Calculated properties

tetragonal barium metatantalate [P4/mmm, #123] by r²SCAN -> electron density-of-states effective mass 0.98 mₑ, effective density of states in the conduction band at 300 K 2.4e+19 per cm³, energy separation to the next conduction band 0.05 eV, mh* 2.2 mₑ, hole DOS mass mdh 4.8 mₑ, Nv at 300 K 2.7e+20 per cm³
La2RuPdC [P4/mmm] by r²SCAN -> L* value 76, CIELAB a* -1, CIE b* 7, C* value in CIELAB color space 7